Calculated properties

Within DFT (r2SCAN), ordered Cd0.75Zn0.25Se (space group R3m) is found to have a mean atomic volume of 27 A^3/atom.

FeIr3 (space group I4/mmm) was studied in DFT-PBEsol, where its average DOS within approximately ±0.2 eV of the Fermi level equals 1.090 states/eV per atom, its ⟨vF⟩ equals 3.825 10⁵ m/s, its spin polarization near EF equals 6.47 % and its largest on-site spin moment equals 2.407 μ_B.

Within HISS, WPtAg (space group P4/nmm) is found to have a theoretical bandgap energy of 0.0 eV.

Within hybrid DFT (HSE06), Pb3ZnSSe3 (space group Amm2) is found to have a theoretical bandgap energy of 1.0 eV.

Sc2Se3 (space group P21/m) was studied in PET-OMat-S (machine-learned potential) (remark: without LO-TO splitting), where its highest phonon wavenumber at q = 0 (without LO–TO splitting) equals 299 1/cm.

Within DFT (r2SCAN), Ge4AsP3 (space group I4mm) (at 6 GPa) is found to have a lowest zone-center optical phonon frequency (negative if imaginary) of 80.34 1/cm.

CaYSi2 (space group Amm2) was studied in DFT (r2SCAN), where its average DOS within approximately ±0.2 eV of the Fermi level equals 0.529 states/eV per atom, its ⟨vF⟩ equals 3.592 10⁵ m/s, its orientationally averaged unscreened plasma frequency equals 3.204 eV and its orientationally averaged ρλ figure of merit equals 20.75 10⁻¹⁶ Ω m².

NaCaLaF6 (space group P3) ((0001)-plane biaxial strain: -2%) was studied in PET-OMat-S (machine-learned potential), where its mean atomic volume equals 13 A^3/atom.

ordered In0.5Ga2.5BSb4 (space group R3m) (uniaxial [11-20] strain of -2%) was studied in hybrid DFT (HSE06), where its strain energy per atom equals 2.838 meV/atom and its axial stress under uniaxial loading (tensile positive) equals -1.800 GPa.

ordered Cd0.4Hg0.6S0.6Se0.4 (space group Imm2) ((001)-plane biaxial strain: +2.4%) was studied in Stillinger-Weber (force field), where its strain energy per atom equals 7.798 meV/atom and its average of the two in-plane principal stresses (tension taken as positive) equals 1.942 GPa.

La2Ir2Ag (space group Immm) was studied in SCAN, where its theoretical bandgap energy equals 0.0 eV.

ordered VNi2Al1.5Ga1.5 (space group I4/mmm) was studied in PET-OMat-S (machine-learned potential), where its bulk modulus B equals 150 GPa.

Within DFT-PBEsol, La6Sn3O2 (space group I4/mmm) is found to have an average DOS within approximately ±0.4 eV of the Fermi level of 0.574 states/eV per atom, a modulus of rigidity (Hill average) of 30.33 GPa, a Hill-averaged Young's modulus of 78.52 GPa, an elastic modulus C11 of 98.64 GPa, an elastic modulus C12 of 51.41 GPa and an elastic modulus C13 of 38.81 GPa.

Within N12, La2ScAg (space group P4mm) is found to have a formation energy from the elements of -0.1 eV atom⁻¹.

Within DFT (r2SCAN), La6P2SeS3 (space group C2) is found to have an avg. distance from Se to its 6 NNs of 3.055 Å and an avg. distance from S to its 6 NNs of 2.992 Å.

CdIr2Sn2 (space group P-3m1) ((0001)-plane biaxial strain: +1%) was studied in DFT-PBEsol, where its average DOS within approximately ±0.2 eV of the Fermi level equals 0.469 states/eV per atom, its strain energy per atom equals 2.177 meV/atom and its average of the two in-plane principal stresses (tension taken as positive) equals 1.702 GPa.

ordered In0.75Al0.25P0.25Sb0.75 (space group P3m1) was studied in DFT-PBEsol, where its bulk modulus B equals 48 GPa.

Within DFT-PBEsol, TaTiVSi6 (space group Fmm2) is found to have a D_calc of 6.053 g/cm3, a nearest-neighbor distance averaged over all atoms of 2.587 Å, a lattice parameter a of 4.518 Å, a lattice parameter b of 8.034 Å, a c-axis lattice parameter of 13.55 Å and a Ta-site bond length averaged over the 14 nearest neighbours of 2.804 Å.

Within WC, MnPtNi4 (space group Cmmm) (uniaxial [100] strain of +1.5%) is found to have a net spin moment of 1.0 μ_B/atom.

Na2PtS2 (space group Immm) was studied in DFT (LDA), where its theoretical direct band gap equals 1.435 eV.

LiLaAg2 (space group R-3m) was studied in hybrid DFT (HSE06), where its formation energy from the elements equals -0.2 eV atom⁻¹.

SrSnV2O8 (space group P-3m1) was studied in hybrid DFT (HSE06), where its theoretical bandgap energy equals 4.8 eV.

Co2PdPt5 (space group I4/mmm) (uniaxial [001] strain of +1.2%) was studied in HISS, where its theoretical bandgap energy equals 0.0 eV.

AgHg2AlO4 (space group I-42m) was studied in r2SCAN+rVV10, where its formation energy from the elements equals -1.2 eV atom⁻¹.

Within DFT-PBEsol, Sn4AsI2Br3 (space group C2/m) is found to have a modulus of rigidity (Hill average) of 10.85 GPa, a Hill-averaged Young's modulus of 27.57 GPa, a maximum zone-centre phonon frequency ω_max of the modelled cell of 155.5 1/cm, an enthalpy of mixing ΔH_mix from the C2/m end members Sn4AsI5 and Sn4AsBr5 of 2.335 meV/atom, a Poisson's ratio (Hill) of 0.271 and a longitudinal sound speed in the polycrystalline material of 2.580 km/s.

Within DFT (r2SCAN), Tl2HSCl (space group P4mm) is found to have a hole eff. mass (directional harmonic avg.) of 0.382 m_e.

TlTeS (space group P1) was studied in DFT-PBEsol, where its lowest zone-center optical phonon frequency (negative if imaginary) equals 29.28 1/cm.

Within hybrid DFT (HSE06), CaCuAs (space group P63/mmc) (remark: doubtful) is found to have a theoretical bandgap energy of 0.6 eV.

Co2AgGa2 (space group P-3m1) was studied in PET-OMat-S (machine-learned potential) (remark: without LO-TO splitting), where its highest phonon wavenumber at q = 0 (without LO–TO splitting) equals 264 1/cm.

Y2Sc2AlN5 (space group R3m) (uniaxial [1-100] strain of +2%) was studied in DFT (r2SCAN), where its strain energy per atom equals 3.950 meV/atom and its axial stress under uniaxial loading (tensile positive) equals 5.125 GPa.

Within DFT (r2SCAN), Ti3Sn (space group Pm-3m) (uniaxial [111] strain of +0.5%) (remark: doubtful) is found to have a ⟨vF⟩ of 1.888 10⁵ m/s.

Within WC, Sc3AlN4 (space group Pm-3m) (at 5 GPa) is found to have a mean atomic volume of 10 A^3/atom.